{"formula": "bare CoSi₂(111) slab whose topmost trilayer is Si–Co–Si", "case": "surface Co atom (bonded to 7 Si, and to C of the adsorbate; 0.5 Å below the adsorbate-free surface's top heavy atom) beside intact adsorbed acetylacetone (enol), coverage 0.91 per nm²", "xc": "r²SCAN+rVV10", "d_min(Co–Si) [angstrom]": 2.23, "largest bonded Co–Si distance [angstrom]": 2.40, "Co–C bond length to the adsorbate [angstrom]": 2.08}